Computed values

- NaLiBi [P-62m], neutral Bi vacancy: r2SCAN+rVV10 change in total cell magnetization due to one vacancy 0.00 Bohr magnetons
- monoclinic Sc6AsSe5 [C2/m], neutral Se monovacancy (V_Se): r2SCAN change in total cell magnetization due to one vacancy 0.00 Bohr magnetons
- orthorhombic Cd3SeS2 [Fdd2], neutral Cd monovacancy (V_Cd): r2SCAN+rVV10 change in total cell magnetization due to one vacancy 0.00 Bohr magnetons
- monoclinic Sr2Ag2Sn [C2/c], neutral Sr monovacancy (V_Sr): r2SCAN change in total cell magnetization due to one vacancy 0.00 Bohr magnetons
- orthorhombic Ba3Ti3O8 [Cmcm], neutral O monovacancy (V_O): r2SCAN change in total cell magnetization due to one vacancy 0.02 Bohr magnetons
- La2Rh4Ga3 [Cmce], neutral La vacancy: r2SCAN change in total cell magnetization due to one vacancy 0.00 Bohr magnetons
- tetragonal ScPt5Si [P4/mmm], neutral Si monovacancy (V_Si): r2SCAN change in total cell magnetization due to one vacancy 0.00 Bohr magnetons
- trigonal AlIr2O6 [P321], neutral O monovacancy (V_O): r2SCAN change in total cell magnetization due to one vacancy 3.55 Bohr magnetons
- FePd7 [I4/mmm], neutral Fe vacancy: r2SCAN change in total cell magnetization due to one vacancy -3.21 Bohr magnetons
- monoclinic Rb2NaAu2 [C2/c], neutral Na monovacancy (V_Na): r2SCAN change in total cell magnetization due to one vacancy 0.00 Bohr magnetons
- tetragonal NbPt2Zn [P4/mmm], neutral Nb monovacancy (V_Nb): r2SCAN change in total cell magnetization due to one vacancy 0.00 Bohr magnetons
- cubic Fe3Ir [Fm-3m], neutral Fe monovacancy (V_Fe): r2SCAN change in total cell magnetization due to one vacancy -2.18 Bohr magnetons
- tetragonal MgZnSnO4 [P4122], neutral Zn monovacancy (V_Zn): r2SCAN change in total cell magnetization due to one vacancy 2 Bohr magnetons
- InVO4 [Cmcm], neutral O vacancy: r2SCAN change in total cell magnetization due to one vacancy 0.00 Bohr magnetons
- monoclinic BaBi2O4 [C2/m], neutral O monovacancy (V_O): r2SCAN change in total cell magnetization due to one vacancy 0.00 Bohr magnetons
- Pd2Si [P-62m], neutral Pd vacancy: r2SCAN change in total cell magnetization due to one vacancy 0.00 Bohr magnetons